Computed values

Bi-I, Sn on a lattice site, 1-in-32 replacement by r2SCAN (remark: doubtful) → substitution energy 0.34 eV
orthorhombic LaScO3 (Pnma), Hf substituting for Sc, 1 in 8 by PBEsol → substitution energy 1.61 eV
HfCr3 (C2/m), Sc substituting for Hf (16-fold site), 1 in 9 by PBEsol → substitution energy 0.69 eV
Sc5InN6 (P2/m), Sn dopant on a Sc site (site 3 of 3), 1-in-10 replacement by LDA (remark: doubtful: it includes the strain energy of another functional's geometry) → substitution energy 5.44 eV
stannite Cu2HgSnSe4 (I-42m), Cd dopant on a Cu site, 1-in-8 replacement by SOGGA (remark: doubtful: it includes the strain energy of another functional's geometry) → substitution energy -0.12 eV
Hf2Ti3CN4 (I4mm), O dopant on a N site (site 2 of 4), 1-in-20 replacement by r2SCAN → substitution energy -1.36 eV
Sb2Se2Te (R-3m), As dopant on a Se site, 1-in-14 replacement by LDA (remark: doubtful: it includes the strain energy of another functional's geometry) → substitution energy 0.76 eV
VNb2TaO8 (P2/m), Fe dopant on a Nb site, 1-in-4 replacement by r2SCAN+rVV10 (remark: doubtful: it includes the strain energy of another functional's geometry) → substitution energy 1.96 eV
Sn3AsTe2 (P-1), P substituting for Te, 1 in 12 by SevenNet-0 (machine-learned potential) → substitution energy 0.72 eV
SrNiSn3 (I4mm), K substituting for Sr, 1 in 5 by HSE06 → substitution energy 1.40 eV
Li2ThTl2S4 (C2/m), Bi dopant on a S site (next to 1 Li), 1-in-16 replacement by MACE-MPA-0 (machine-learned potential) → substitution energy 2.88 eV
RbTl2InBr4 (P2/m), Pb dopant on a Tl site (site 1 of 2), 1-in-8 replacement by r2SCAN+SOC (remark: doubtful: it includes the strain energy of another functional's geometry) → substitution energy 1.40 eV